Simulation summary

Compound	Case	Method	Remark	¹¹⁵In C_Q [MHz]
a-InGaZnO<sub>4</sub> obtained at a quenching rate of 270 K ps⁻¹	In atom (bonded to 6 O at 2.11 to 2.35 Å), defect-free, quenched sample 7	LAK on r2SCAN geometries	such values missed their lab check, which had only other elements; a learned potential made the glass	-179